| compound | system | method | remark | bond length Cu-H [Å] | shortest bond length Cu-Cu [Å] | longest bond length Cu-Cu [Å] | bond length Cu-Ge (to the adsorbate) [Å] |
|---|---|---|---|---|---|---|---|
| adsorbate-free Cu(111) | surface Cu atom (bonded to H and 9 Cu, and to Ge of the adsorbate; 0.1 Å above the adsorbate-free surface's top heavy atom; one of 2 alike) beside the adsorbed product of the step GeH4 → GeH3* + H*, coverage 1.14 per nm² | r2SCAN+rVV10 | the product may have lower forms | 1.74 | 2.49 | 2.59 | 2.64 |